When Zn3Hg3SeTe5 (Pmm2) is calculated with PET-OMat-S+D3(BJ) (machine-learned potential), the lowest optical phonon at the zone centre (negative if imaginary) is 11.79 cm⁻¹, the mean lattice thermal conductivity at 300 K is 0.602 W/(m K) and the mean lattice thermal conductivity at 300 K with a single isotope of each element is 0.608 W/(m K). We ran HSE06 on Ga6P3NSb2 (Cm) and found that its density of states within about 0.4 eV of the Fermi level is 0.037 states/eV per atom. When TlInSeCl6 (I-4) ([001] axis strained uniaxially by -2.4%) is calculated with evGW@r2SCAN, the computed band gap is 4.07 eV. We ran SCAN on HfTaCN (Pmma) and found that its formation energy is -1.09 eV/atom. We ran SevenNet-0 (machine-learned potential) on Ti3RuAl2 (P4/mmm) and found that its highest zone-centre vibration of the computed cell is 261.0 cm⁻¹. We ran PET-MAD-S 1.6+D3(BJ) (machine-learned potential) on LiHfIrGe (F-43m) (remark: without LO-TO splitting) and found that its highest zone-center phonon is 370 cm-1. We ran PBEsol on BaAgGaGe2 (I-4m2) and found that its density of states within about 0.2 eV of the Fermi level is 0.292 states/eV per atom, its Drude plasma energy (mean over directions) is 3.134 eV, its Drude plasma energy (in the basal plane) is 3.174 eV, its Drude plasma energy (along c) is 3.052 eV, its resistivity times mean free path, ρλ (mean over directions) is 33.86 10⁻¹⁶ Ω m² and its resistivity times mean free path, ρλ (in the basal plane) is 33.99 10⁻¹⁶ Ω m². We ran PET-OMat-S (machine-learned potential) on La2C2N4IBr (Pm) and found that its shear modulus (Hill average) is 33.60 GPa, its Young's modulus (Hill average) is 86.23 GPa, its highest zone-centre vibration of the computed cell is 2018 cm⁻¹, its energy of mixing from LaCN2Br and LaCN2I in the P21/m structure is 4.850 meV/atom, its Poisson's ratio (Hill average) is 0.283 and its longitudinal speed of sound in a polycrystal is 4.624 km/s.